{"formula": "MnY2BaHPO2F2", "sg": "P63mc", "xc": "r2SCAN meta-GGA", "maximum local magnetic moment [μB]": 3.31, "net magnetization [T]": 0.00, "energy gain of the FM state over the most stable alternative spin configuration [meV per magnetic atom]": -225.6}
{"formula": "Sc3LaSi3", "sg": "P21/c", "xc": "r2SCAN meta-GGA", "remark": "the magnetic order is undecided", "maximum local magnetic moment [μB]": 0.23, "net magnetization [T]": 0.04, "magnitude of the spin polarization at the Fermi level [%]": 16, "energy gain of the FM state over the most stable alternative spin configuration [meV per magnetic atom]": 1}
{"formula": "Sr5O3", "sg": "P21/m", "xc": "r2SCAN meta-GGA", "net magnetic moment μ [μB per atom]": 0.00}
{"formula": "Cu5Te2F", "sg": "P-1", "xc": "r2SCAN+rVV10", "volume per atom [Å³/atom]": 17.2}
{"formula": "Ru4Ac8O19", "sg": "P-4", "xc": "HSE06 hybrid DFT", "calculated band-gap energy [eV]": 2.00}
{"formula": "Sr3ZrSe5", "sg": "C2/c", "xc": "r2SCAN meta-GGA", "formation energy [eV/atom]": -2.00}
{"formula": "TiPtTe4", "sg": "P2/m", "xc": "r2SCAN meta-GGA", "remark": "the magnetic order is undecided", "maximum local magnetic moment [μB]": 0.11, "net magnetization [T]": 0.01, "magnitude of the spin polarization at the Fermi level [%]": 40, "energy gain of the FM state over the most stable alternative spin configuration [meV per magnetic atom]": 0.1}
{"formula": "Sc2Cd2O5", "sg": "Cmcm", "xc": "r2SCAN meta-GGA", "volume per atom [Å³/atom]": 12.2}
{"formula": "La2Mg2Te5", "sg": "P-4m2", "xc": "r2SCAN+rVV10", "volume per atom [Å³/atom]": 34.7}
{"formula": "Pd12Mn3Ta (100) surface", "sg": "P4/mmm", "xc": "r2SCAN meta-GGA", "specific surface energy [J m-2]": 1.83}
{"formula": "Pt3Ni2", "sg": "C2/m", "xc": "r2SCAN meta-GGA", "maximum local magnetic moment [μB]": 0.97, "net magnetization [T]": 0.51, "magnitude of the spin polarization at the Fermi level [%]": 64, "energy gain of the FM state over the most stable alternative spin configuration [meV per magnetic atom]": 54}
{"formula": "Zr7B3", "sg": "P-6m2", "xc": "r2SCAN meta-GGA", "net magnetic moment μ [μB per atom]": 0.00}